According to PBEsol+DMFT, CaLa2RhO6 [R-3, no. 148] (-2.25% (0001) biaxial strain, out-of-plane dimension fixed) has a largest long-lived d-shell local moment in the paramagnetic state of 0.792 Bohr magnetons and a largest instantaneous d-shell moment m_inst of 1.394 Bohr magnetons.
At the PBEsol+DMFT level, NbAgCu4 [F-43m, no. 216] shows a largest long-lived d-shell local moment in the paramagnetic state of 0.250 Bohr magnetons, a largest instantaneous d-shell moment m_inst of 1.855 Bohr magnetons and a quasiparticle mass enhancement factor m*/mb of 1.125.